wurtzite Al₀.₇₅Sc₀.₂₅N:Ge with 6.25% cation-site substitution and 2.08% of cation sites vacant for charge compensation, fully relaxed, single Al₃₂Sc₁₂Ge₃N₄₈ SQS
functional: DFT-HSE06
remark: the same calculation in r2SCAN+rVV10 missed its lab check
in-plane optical dielectric constant (perpendicular to c): 4.66
ε_∞ parallel to c: 4.84

AlCl3 adsorbed on bare Si(100), with buckled dimers (p(2×2)), coverage 0.85 per nm², intact
functional: RPA+rSE@PBEsol//r²SCAN+rVV10
remark: not checked against measurements; counts from the monomer, though the vapour can be largely dimers
E_slab+ads − E_slab − E_ads,free: -2.11 eV